DFT results

[WC] wurtzite zinc sulfide (space group P63mc), Sb on the Zn site, 25% Sb (remark: doubtful): total spin magnetic moment of the cell = 0.265 Bohr magnetons, largest atomic spin magnetic moment = 0.055 Bohr magnetons
[MS1] SrRu2O6 (space group P-31m), F on the O site, 1 in 18: total spin magnetic moment of the cell = 3 Bohr magnetons, largest atomic spin magnetic moment = 1.787 Bohr magnetons
[HSE06] KSe (space group P-62m), neutral K vacancy (site 1 of 2), 36-atom cell (remark: doubtful): total spin magnetic moment of the cell = 1 Bohr magnetons
[BEEF-vdW] Mo3VSeTe7 (space group P3m1), Bi substituting for Te (site 6 of 7), 1 in 21: total spin magnetic moment of the cell = 4 Bohr magnetons, largest atomic spin magnetic moment = 1.269 Bohr magnetons
[AM05] Rb3CrH6 (space group Fm-3m), Cs on the Rb site (12-fold site), 1 in 12: total spin magnetic moment of the cell = 12 Bohr magnetons, largest atomic spin magnetic moment = 2.957 Bohr magnetons
[WC] Mg2HfSnO6 (space group R3), vanadium on the Hf site, 1 in 4: total spin magnetic moment of the cell = 1 Bohr magnetons, largest atomic spin magnetic moment = 0.921 Bohr magnetons
[BEEF-vdW] NiB4O7 (space group Cmcm), Al substituting for B (site 2 of 2), 1 in 16: total spin magnetic moment of the cell = 8 Bohr magnetons, largest atomic spin magnetic moment = 1.628 Bohr magnetons
[PBEsol] Hf2GeSiO8 (space group C2), In on the Hf site (site 1 of 2), 1 in 4 (remark: doubtful: it relaxed to a cell whose proportions differ from the given one's by over 8%): total spin magnetic moment of the cell = 0.999 Bohr magnetons, largest atomic spin magnetic moment = 0.082 Bohr magnetons
[r2SCAN] In2Ga3Al3N8 (space group Cm), neutral N vacancy defect (site 4 of 8), 32-atom cell (remark: doubtful: the moment doesn't fit the electron count, so bands are partly filled on this k-mesh): total spin magnetic moment of the cell = 0.625 Bohr magnetons, largest atomic spin magnetic moment = 0.041 Bohr magnetons
[TASK] In5Ga3Te4Se4 (space group Pm), Br on the Te site (site 4 of 4), 1 in 8 (remark: doubtful: the moment doesn't fit the electron count, so bands are partly filled on this k-mesh): total spin magnetic moment of the cell = 0.778 Bohr magnetons, largest atomic spin magnetic moment = 0.121 Bohr magnetons
[MGGAC] Sr4IrO6 (space group R-3c), Cl on the O site, 8.33% Cl: total spin magnetic moment of the cell = 1 Bohr magnetons, largest atomic spin magnetic moment = 0.639 Bohr magnetons
[optB86b-vdW] WAlO4 (space group C2/m), P on the O site (site 1 of 3), 12.5% P: total spin magnetic moment of the cell = 0.958 Bohr magnetons, largest atomic spin magnetic moment = 0.286 Bohr magnetons